Computed values

Task: estimate the r2SCAN result for a neutral tellurium monovacancy (site 7 of 7) in Cd8SeTe7 (space group R3m) (48-atom cell).
Answer: computed largest gap near E_F 0.888 eV and computed E_gap (HOMO-LUMO) 0.888 eV